Calculated properties

formula & space group & case & functional & remark & workfunction [eV] \\
\hline
NiNbO$_4$(100) & C2/m & d$_{slab}$ = 11.4 Å & optPBE-vdW & doubtful & 6.29 \\
YZn2Ge2 & Cmcm & (001) surface, 6.0 Å film & r²SCAN & - & 4.19 \\
Ti$_3$RhPt$_2$ & - & (110) slab, t$_{film}$ ≈ 8 Å, surface ∥ parent {110}_tet & PBEsol & - & 4.36 \\
AuSn5Sb4 & I4/mmm & (100) surface, 8.5 Å film & r²SCAN & - & 4.77 \\
Ca3La4 & - & (101) film, about 11 Å thick ({771} on the underlying cubic axes) & BLYP & - & 1.48 \\
ScFeAl$_2$(110) & P4/mmm & d$_{slab}$ = 6.2 Å & PBEsol & - & 3.90 \\
Rh3Al4 & R-3m & (0001) surface, 20.2 Å film & optB86b-vdW & - & 4.59 \\
Sc$_2$RuBi(110) & P4/mmm & d$_{slab}$ = 6.9 Å & r²SCAN & - & 3.85 \\